DFT results

Compound & Functional & Vertical offset of Ir above the highest atoms of the clean substrate [angstrom] & Ir displacement from the ideal lattice site [angstrom] & d$_{min}$(Ir–Al) [angstrom] & d$_{min}$(Ir–Ta) [angstrom] & Partial charge on Ir from Bader analysis [e] & Largest atomic displacement in the host lattice [angstrom] \\
\hline
single Ir_Al defect 1.1 Å beneath the Al-terminated Al$_{3}$Ta(110) surface & rev-vdW-DF2 & -1.11 & 0.06 & 2.63 & 2.83 & -2.62 & 0.15 \\